With HSE06 on r²SCAN geometries, we obtain for an O atom (bonded to 4 In; 3.52 Å from the defect) at interstitial H (charge -1; as H on metal; nearest metals Zn at 1.9 Å, In at 1.9 Å, In at 2.1 Å, In at 3.1 Å and In at 3.2 Å) in amorphous In-Ga-Zn oxide (In:Ga:Zn = 3:1:1) (remark: such values missed their lab check; a learned potential made the glass; usually not the lowest form at this charge; includes a lasting rearrangement of the glass) a ¹⁷O NMR quadrupolar coupling parameter C_Q of 2.41 MHz.
With r²SCAN, we obtain for a freestanding 0.63-nm-thick (110)-oriented thin film of cubic platinum dialuminide (Fm-3m) (3-layer slab at 300 K, current in the [1-10] direction) (remark: not checked against measurements) a ballistic-limit G/W of 5.79 G₀/nm, an area-specific ballistic conductance G_bal/A of 0.716 ×10¹⁵ S/m², a ballistic conductance per unit area relative to bulk of 0.805 and a (σ/τ)/(σ/τ)_bulk at equal constant τ of 0.562.
With PBE0-D3(BJ)/SMD//B3LYP-D4, we obtain for the reaction H3PO4 + Zr(OH)3(OZrF(OH)2) → ZrF(OH)2(OP(O)(OH)2) + Zr(OH)4 in aqueous solution (1 M undissociated species in pure water, implicit solvent only) (remark: checked against only a few measurements) a reaction Gibbs energy Δ_rG at 25 °C of -11.9 kJ mol⁻¹.
With HSE, we obtain for the beryllium–beryllium complex (Be_B–Be_B) in h-boron nitride (P6_3/mmc) (at the measured lattice, charge +1, spin 3/2, about C1 symmetry, nucleus: Be with 4 N at 1.62 to 1.95 Å, part of the defect, 1.62 Å from the atom with the most spin) a principal hyperfine value of Be-9, smallest in magnitude of 3.61 MHz, an intermediate-magnitude principal ⁹Be hyperfine value of 4.03 MHz and a principal ⁹Be hyperfine coupling largest in magnitude of 4.61 MHz.
Calculations on an H atom in an interstitial position near the boundary between orthorhombic HfO2(100) and amorphous SiO2 (d = 1.8 Å from interface 1 into a-SiO2, bonding: 1 O (q = +1), 1 Si (q = -1)) with HSE (remark: one site in one model; the H stays a proton, with its electrons on the stack's own atoms) yield a net spin polarization N↑ − N↓ in charge state 0 of 1 μ_B, a nearest-neighbor distance of the H atom, to O, charge state 0 of 0.970 Å, an atomic charge of H in the intrinsic atomic orbital basis, charge state 0 of 0.41 e and a highest Hirshfeld atomic spin density, on Hf, q = 0 of 0.46 μ_B.
Calculations on F segregated to the (21-31) twin boundary of hcp Ru (substitutional at the most open Ru site, one solute per 0.93 nm²) with r²SCAN (remark: this method missed its lab check) yield a segregation energy from substitutional solution in bulk ruthenium (negative when the solute is bound) of -2.05 eV.
With HISS, we obtain for substitutional Ga on the As site near the interface of Al2O3 on In0.5Ga0.5As(110) (distance into In0.5Ga0.5As from interface 1 of 5.1 Å, interface 1 being the upper (110) face of In0.5Ga0.5As against Al2O3, neighbours 2 Ga + 2 In) (remark: one site in one model; one charge is only metastable; the same calculation in HSE06 missed its lab check) a thermodynamic charge transition level ε(+2/+1) referenced to the In0.5Ga0.5As valence band maximum of -0.21 eV.
Calculations on the hydrogenation of hfac* by CH3OH* to hfacH* and CH3O* on Rh(100) (Hhfac: hexafluoroacetylacetone (enol), hfac: hexafluoroacetylacetonate) with harmonic transition-state theory on rev-vdW-DF2 (remark: this method missed its lab check on barriers) yield a log10 of the reverse reaction rate per site in s⁻¹ at unit coverages and 300 °C of 10.8.
Calculations on the reaction SiH3CH3(g) → SiH2CH3* + H* (dissociative adsorption; SiH2CH3 goes to the P atom and H to the Ge atom) at the two atoms of one dimer (bare Ge and bare P) on clean Ge(001)-2×1 (2.56 nm² cell) with r²SCAN+rVV10 yield a ZPE contribution to the surface reaction barrier E_a, referenced to the adsorbed reactant of -0.03 eV, a ZPE(TS) − ZPE(separated reactants) of 0.00 eV, a ZPE correction to the adsorption energy of the unreacted adsorbed state of 0.03 eV and a ZPE correction to the reaction energy, separated reactants → product of 0.04 eV.
With r²SCAN, we obtain for Re migration by the vacancy mechanism in TiAl3 (I4/mmm) (starting from Re on Al's site and a vacancy of Al, whose lowest pair has Re moved to Ti's site) (remark: this method missed its lab check) an activation energy of diffusion at a fixed vacancy concentration of 0.94 eV.
With GGA-PBEsol, we obtain for a single Mo adatom at a type-A step edge (square microfacet) of Mg(0001) (remark: the same calculation in r2SCAN+rVV10 missed its lab check on metal adatoms; the adatom is metastable, as it's lower once it enters or rearranges the surface) an adatom adsorption energy at the lower step edge, referenced to the isolated atom (negative if bound) of -3.042 eV.
Calculations on a Xe atom (bonded to La of the surface) of reacted XeF2 (split into Xe (on La) and 2 × F (on La)) on clean hexagonal La2O3(0001) (adsorbed at an areal density of 0.83/nm²) with r²SCAN on r²SCAN+rVV10 geometries (remark: other products may be lower; a little less sure, as it converged slowly) yield a Bader atomic charge q(Xe) in the core-hole final state, hole charge counted of 0.94 e and an adsorbate's uptake of Bader electrons in response to core ionisation (overstates the charge transfer) of 0.08.
Calculations on silicon substituting for phosphorus (Si_P) in zinc-blende indium(III) phosphide (charge 0, spin 1/2, about Cs symmetry, nucleus: P with 4 In at 2.55 to 2.57 Å, 4.16 Å from the atom with the most spin) with DD-PBE0 on HSE06 geometries (remark: sensitive to the k-mesh) yield a ∫(ρ↑ − ρ↓) dV over the atom's Voronoi cell of 0.026 electrons.
With r²SCAN+rVV10, we obtain for the band of the antisymmetric deformation of CH3 bonded to N (4 modes per cell) at the reacting site after the step O-HfCl3* + Me2NNH2 → O-HfCl2(NHNMe2)* + HCl (earlier: HfCl4 binds at O-H and loses Cl as HCl) on α-cristobalite SiO2(101) with 4.9 single silanols per nm² (1.6 nm² cell) (remark: not checked against measurements; the product may have lower forms) an IR intensity per cell with the field normal to the surface of 14 km/mol.
Calculations on osmium substituting for titanium (Os_Ti) in rutile (titania) (charge +1, spin 3/2, about D2h symmetry) with HSE yield an integrated spin density summed over all O sites of 0.86 electrons, an integrated spin density summed over all Os sites of 2.03 electrons and an integrated spin density summed over all Ti sites of 0.11 electrons.
Calculations on gaseous Si(SiCl3)Cl (name: chloro(trichlorosilyl)silicon) with binary-encounter-Bethe (BEB) theory on G0W0 levels//ωB97X-D3(BJ) (remark: not checked against measurements) yield a 10 eV total electron ionisation (EI) cross-section of 0.191 Å², a 12 eV total electron ionisation (EI) cross-section of 0.669 Å², a 15 eV total electron ionisation (EI) cross-section of 3.25 Å², a 20 eV total electron ionisation (EI) cross-section of 8.34 Å², a 30 eV total electron ionisation (EI) cross-section of 14.8 Å² and a 50 eV total electron ionisation (EI) cross-section of 19.5 Å².